Crystal & Case & Method & Remark & Electron affinity from the bulk CBM, averaged over both surfaces [eV] \\
\hline
vacuum-separated HfO$_2$ (010) slab containing 12 cation planes and constructed from the non-centrosymmetric orthorhombic structure (space group Pca2_1) & polar axis along c, clean surfaces & r2SCAN+rVV10 & not checked against measurements; the k-mesh can miss a band edge & 2.74 \\
free-standing (112) slab of tetragonal (P42/nmc) ZrO$_2$ with 12 cation layers & bare slab, Miller indices for a 3.6 × 3.6 × 5.2 Å cell & r2SCAN+rVV10 & not checked against measurements; the k-mesh can miss a band edge & 2.50 \\
vacuum-separated Hf$_{0.5}$Zr$_{0.5}$O$_2$ (100) slab containing 4 cation planes and constructed from the antipolar orthorhombic structure (space group Pbca) & 10.0 x 5.2 x 5.1 Å reference cell for hkl, interleaved Hf and Zr planes, uncovered surfaces & one-shot HSE06 on r2SCAN+rVV10 orbitals and geometries & not checked against measurements; the k-mesh can miss a band edge & 2.88 \\